First-principles data

Formula	System	Functional	Result
Si(111), with one H on each top Si atom	etch step (*Si)GeHCl2 + HF(g) → *SiH + GeHCl2F(g) (HF breaking the last Ge-Si back bond), 1.15 nm² cell	r2SCAN+rVV10	ZPE correction to the activation energy from the adsorbed state -0.13 eV; ZPE correction to E_TS (referenced to the separated reactants) -0.08 eV; vibrational zero-point correction to ΔE_ads of the unreacted molecule 0.05 eV; zero-point correction ΔE_ZPE to the energy of reaction from isolated reactants to isolated products 0.00 eV
SiO2(101) surface (α-cristobalite) bearing 4.9 OH/nm² as single silanols	reaction O-SiMe3* + Sn(NMe2)4 → O-Sn(NMe2)3* + SiMe3(NMe2) (inhibitor's displacement; following O-H* + SiMe3(NMe2) → O-SiMe3* + HNMe2; the grafted Si is bonded to one O of the surface), periodic surface cell, 1.63 nm²	r2SCAN+rVV10	zero-point energy correction to the activation energy from the adsorbed state -0.04 eV; zero-point correction to E_TS, with the separated reactants as the zero of energy -0.04 eV; zero-point vibrational contribution to ΔE_ads in the pre-reaction state 0.00 eV; difference in zero-point energy between the separated products and the separated reactants (products minus reactants) 0.00 eV